DFT results

| Crystal | System | Method | Remark | Result |
|---|---|---|---|---|
| *SiClI → *SiI + *Cl on the Co/Si-terminated CoSi(100) facet | - | rev-vdW-DF2 | not checked against measurements | ΔE_rxn (species adsorbed separately) -0.06 eV |
| CuAu-type InGaAs2 | Cu_{Ga}, -2 charge state, (001) monolayer superlattice of In and Ga planes approximating the largely random alloy | r2SCAN meta-GGA | - | avg. Bader charge (4 As sites, 2.4 Å from defect center) -0.62 e; avg. Bader charge (8 In sites, 4.1 Å from defect center) 0.69 e; avg. Bader charge (4 Ga sites, 4.1 Å from defect center) 0.66 e |